Simulation summary

## Ti6Ir7Al16 [#225], neutral Al-on-Ti antisite defect (Al_Ti), 29-atom supercell, elemental reference states
optB88-vdW results
remark: doubtful: it includes the strain energy of another functional's geometry
formation energy: -0.38 eV

## Ir3InAl2 [#123], neutral Ir monovacancy (V_Ir) (8-fold site), 24-atom supercell, elemental reference states
r²SCAN results
formation energy: 1.84 eV

## MgZn5SSe5 [#6], neutral Zn monovacancy (V_Zn) (site 1 of 5), 24-atom supercell, elemental reference states
r²SCAN results
remark: doubtful: it includes the strain energy of another functional's geometry
formation energy: 3.76 eV

## In8PAs6Sb [#42], neutral In monovacancy (V_In) (next to 4 As), 32-atom supercell, elemental reference states
PET-OMat-S+D3(BJ) (machine-learned potential) results
formation energy: 3.00 eV

## Ba5Ag2Sn [#69], neutral Ba monovacancy (V_Ba) (site 1 of 3), 32-atom supercell, elemental reference states
PET-OMAD-S (machine-learned potential) results
formation energy: 0.60 eV

## Zr6C5 [#12], neutral C monovacancy (V_C) (site 3 of 3), 33-atom cell, C-rich growth conditions
PET-MAD-S 1.6 (machine-learned potential) results
formation energy: 2.47 eV

## HfTi4Al2C3 [R-3m], neutral C vacancy (next to 3 Hf and 3 Ti), 40-atom cell, from the pure elements
SevenNet-0 (machine-learned potential) results
formation energy: 2.39 eV

## SrSi2 [R-3m], neutral Sr vacancy, 24-atom cell, Si-rich
HSE06 results
remark: doubtful: it includes the strain energy of another functional's geometry
formation energy: 1.66 eV

## Ba2Au4Ga3Sn [P-4m2], neutral Au vacancy (site 3 of 3), 30-atom cell, from the pure elements
r²SCAN+SOC results
remark: doubtful: it includes the strain energy of another functional's geometry
formation energy: 1.68 eV

## ordered PdGa0.25Al0.75 [#146], neutral Al-on-Ga antisite defect (Al_Ga), 32-atom supercell, elemental reference states
vdW-DF3-opt2 results
remark: doubtful: it includes the strain energy of another functional's geometry
formation energy: -0.55 eV

## Ti2V8GeSi5 [#1], neutral H interstitial defect (H_i), 32-atom supercell, elemental reference states
r²SCAN+SOC results
remark: doubtful: it includes the strain energy of another functional's geometry
formation energy: -0.27 eV

## Sc4Ir2PdZn [R-3m], neutral Pd-on-Zn antisite, 32-atom cell, from the pure elements
PBEsol results
remark: doubtful
formation energy: -1.03 eV

## CsH [P-6m2], neutral Cs vacancy, 36-atom cell, Cs-rich
r²SCAN results
formation energy: 2.92 eV

## SrPt3Si2 [#194], neutral Si-on-Pt antisite defect (Si_Pt) (12-fold site), 36-atom supercell, elemental reference states
r²SCAN+rVV10 results
remark: doubtful: it includes the strain energy of another functional's geometry
formation energy: 1.34 eV

## YZr5Zn6 [#71], neutral Zr monovacancy (V_Zr) (site 1 of 3), 24-atom supercell, elemental reference states
HSE06 results
remark: doubtful: it includes the strain energy of another functional's geometry
formation energy: 1.99 eV

## SrCuTeO6 [#149], neutral native O interstitial (O_i), 27-atom supercell, elemental reference states
SevenNet-0 (machine-learned potential) results
formation energy: 0.81 eV